First-principles data

According to B2GP-PLYP-D3(BJ)//ωB97X-D3(BJ), the splitting of a free ZrF4(C2H4) molecule into neutral ZrF3(C2H4) and F fragments (remark: not checked against measurements) has a bond dissociation energy at 0 K of 6.02 eV.

At the ωB97M-V//ωB97X-D3(BJ) level, the gas-phase dissociation Hmmp → (CH3)2COH + CH2OMe (parent molecule: 1-methoxy-2-methyl-2-propanol) (remark: not checked against measurements) shows a bond dissociation energy at 0 K of 3.52 eV.

At the ωB97M-V//ωB97X-D3(BJ) level, the gas-phase dissociation NiCp(OH) → Ni(OH) + Cp (remark: not checked against measurements) shows a bond dissociation energy at 0 K of 3.43 eV.

According to B2GP-PLYP-D3(BJ)//ωB97X-D3(BJ), the splitting of a free MoCl3Br2 molecule into neutral MoCl2Br2 and Cl fragments (remark: not checked against measurements) has a bond dissociation energy at 0 K of 2.04 eV.

At the r2SCAN-D4//ωB97X-D3(BJ) level, the splitting of a free TaFCl molecule into neutral TaF and Cl fragments (remark: not checked against measurements; a ground state's spin is unsure) shows a bond dissociation energy at 0 K of 5.40 eV.

At the r2SCAN-D4//ωB97X-D3(BJ) level, the gas-phase dissociation Si(NMe2)3(OMe) → Si(NMe2)3 + OCH3 (remark: not checked against measurements) shows a bond dissociation energy at 0 K of 4.80 eV.

According to ωB97M-V//ωB97X-D3(BJ), the gas-phase dissociation BF3(NHMe2) → BF3 + HNMe2 (remark: not checked against measurements) has a bond dissociation energy at 0 K of 1.19 eV.

According to r2SCAN-D4//ωB97X-D3(BJ), the gas-phase dissociation SeO(OH)2 → SeO(OH) + OH (remark: not checked against measurements) has a bond dissociation energy at 0 K of 2.75 eV.

According to ωB97M-V//ωB97X-D3(BJ), the gas-phase dissociation SiF(OMe) → Si(OMe) + F (remark: not checked against measurements) has a bond dissociation energy at 0 K of 6.59 eV.

At the PBE0-D3(BJ)//ωB97X-D3(BJ) level, the gas-phase dissociation HfCpBr3 → HfBr3 + Cp (remark: not checked against measurements) shows a bond dissociation energy at 0 K of 4.49 eV.

At the CCSD(T)//ωB97X-D3(BJ) level, the gas-phase dissociation SiH3(dmp) → SiH3 + dmp (dmp: 3-dimethylaminopropyl) (remark: not checked against measurements) shows a bond dissociation energy at 0 K of 3.66 eV.

At the r2SCAN-D4//ωB97X-D3(BJ) level, the gas-phase dissociation SnHMe2 → SnHMe + CH3 (remark: not checked against measurements) shows a bond dissociation energy at 0 K of 1.67 eV.

At the CCSD(T)//ωB97X-D3(BJ) level, the splitting of a free InHBr molecule into neutral InH and Br fragments (remark: not checked against measurements) shows a bond dissociation energy at 0 K of 2.11 eV.

At the r2SCAN-D4//ωB97X-D3(BJ) level, the gas-phase dissociation NiH(dmap) → Ni(dmap) + H (dmap: 1-dimethylamino-2-propoxo) (remark: not checked against measurements) shows a bond dissociation energy at 0 K of 3.01 eV.

At the ωB97M-V//ωB97X-D3(BJ) level, the splitting of a free RuH2(CO)2 molecule into neutral RuH(CO)2 and H fragments (remark: not checked against measurements) shows a bond dissociation energy at 0 K of 2.90 eV.

According to r2SCAN-D4//ωB97X-D3(BJ), the gas-phase dissociation AlCl2(OH2) → AlCl2 + H2O (remark: not checked against measurements) has a bond dissociation energy at 0 K of 0.85 eV.